- clean (0001) surface of ruthenium in comparison with amorphous Al₂O₃ bearing 7.2 OH per square nanometer, initial uptake of RuO4 with no inhibitor, precursor pressure at the surface 10 Pa: transition-state theory on optB88-vdW//r2SCAN+rVV10 (no better than guessing on published processes) (remark: r2SCAN+rVV10 missed its lab check on sticking probabilities; first steps on ideal surfaces, not a film's selectivity; one patch of a glass that a learned potential made; the limits are for a further step that takes 1 s or no time; the slab has a lower form; this approach missed its lab check on selectivity; uptake on Ru(0001) may be too high) lower bound on the uptake rate on Ru(0001) relative to that on Al₂O₃ at 150 °C, as log10 8.9, lower bound on the uptake rate on Ru(0001) relative to that on Al₂O₃ at 250 °C, as log10 8.0, lower bound on the uptake rate on Ru(0001) relative to that on Al₂O₃ at 350 °C, as log10 7.3, upper bound on log10 of the uptake-rate ratio, Ru(0001) to Al₂O₃, at 150 °C 14.6, upper bound on log10 of the uptake-rate ratio, Ru(0001) to Al₂O₃, at 250 °C 15.2, upper bound on log10 of the uptake-rate ratio, Ru(0001) to Al₂O₃, at 350 °C 15.6